Simulation summary

monoclinic InSe, free-standing 2D crystal, 1 ML / PBE+D3(BJ) / cleavage energy 0.47 J/m²
monoclinic InGa2Al3N6 (space group Cm, #8), germanium substituting for gallium (site 2 of 2), 1 of 6 replaced / DFT (PBE) / lattice constant a 11.89 Å / lattice constant b 3.227 Å / lattice constant c 7.736 Å / mean distance from the doped site to its 4 nearest neighbours 1.916 Å / change in volume per atom 0.845 %
GdZn (space group Pm-3m) / DFT (PBEsol) / density of states within about 0.2 eV of the Fermi level 0.936 states/eV per atom / mean Fermi velocity 3.403 10⁵ m/s / spin polarisation near the Fermi level 12.14 % / largest spin moment on one atom 6.940 μB
rock-salt CdS (space group Fm-3m), (001) surface, 10.8 Å film / DFT (PBE) / electron affinity 4.74 eV [measured: CdS (P63mc): electron affinity 4.5 eV (n-type)]